{"compound": "Ge4Se3S", "space_group": "P-1", "system": "Ir on Ge's site, an ordered alloy, on the 2i site with 1 S + 2 Se neighbours at a mean 2.53 Å", "method": "r²SCAN+rVV10", "remark": "the spin is unsure", "local magnetic moment on the Ir atom in charge state -2, within its PAW sphere [μB]": 0.24}
{"compound": "GaAl7N8 (gallium aluminum nitride)", "space_group": "Cm, monoclinic", "system": "Ir replacing Ga, an ordered alloy", "method": "r2SCAN meta-GGA", "remark": "the spin is unsure", "local magnetic moment on the Ir atom in charge state +1, within its PAW sphere [μB]": 0.55, "local magnetic moment on the Ir atom in charge state 0, within its PAW sphere [μB]": 1.15, "local magnetic moment on the Ir atom in charge state -1, within its PAW sphere [μB]": 1.76, "local magnetic moment on the Ir atom in charge state -2, within its PAW sphere [μB]": 1.20, "local magnetic moment on the Ir atom in charge state -3, within its PAW sphere [μB]": 0.66}
{"compound": "Zn4SeS3", "space_group": "P-43m", "system": "Ir on Zn's site, an ordered alloy", "method": "r2SCAN meta-GGA", "remark": "the spin is unsure", "local magnetic moment on the Ir atom in charge state -1, within its PAW sphere [μB]": 1.22, "local magnetic moment on the Ir atom in charge state -2, within its PAW sphere [μB]": 0.66}